{"compound": "CdHo2Sb4", "space_group": "P-4m2", "method": "r2SCAN+rVV10", "remark": "4f moments left out", "magnetic moment [μB/atom]": 0.00}
{"compound": "BeBrN3", "space_group": "C2/m", "method": "r2SCAN+rVV10", "magnetic moment [μB/atom]": 0.00}
{"compound": "magnesium scandium sulfide", "space_group": "C2/m", "method": "r2SCAN+rVV10", "magnetic moment [μB/atom]": 0.00}
{"compound": "Nb2SiB2", "space_group": "P4/mbm", "method": "PBEsol", "magnetic moment [μB/atom]": 0.00}
{"compound": "BaCaCd", "space_group": "I4mm", "method": "PBEsol", "magnetic moment [μB/atom]": 0.00}
{"compound": "ordered Ga0.5Al0.5", "space_group": "I4/mmm", "method": "PBEsol", "magnetic moment [μB/atom]": 0.00}
{"compound": "Cs2ThI6", "space_group": "Fm-3m", "method": "r2SCAN+rVV10", "magnetic moment [μB/atom]": 0.00}
{"compound": "Al2B2BaO7", "space_group": "R32", "method": "r2SCAN", "magnetic moment [μB/atom]": 0.00}